DFT results

Calculations on RuFe4Hf5 in P4/mmm with r2SCAN + SOC yield a magnetocrystalline anisotropy K of -0.85 MJ/m³ and a magnetic anisotropy energy (MAE) of -0.21 meV per magnetic atom.
With r2SCAN+rVV10, we obtain for AuGdEuTe3 in P2_1/m an EFG V_zz (Au) of 9.24 ×10²¹ V/m², a gold electric field gradient (EFG) asymmetry parameter of 0.56, an Au quadrupolar coupling magnitude of 122 MHz and a highest NQR transition frequency for Au of 64.2 MHz.
With r2SCAN + SOC, we obtain for alabandite (manganese(II) sulfide) a Mn orbital magnetic moment (spin quantization axis along [1 1 −1]) of 0.006 μB and a Mn orbital magnetic moment (spin quantization axis along [1 −1 0]) of 0.006 μB.
Calculations on IrCoWV in Pmmm with r2SCAN yield a Θ_CW of -120 K.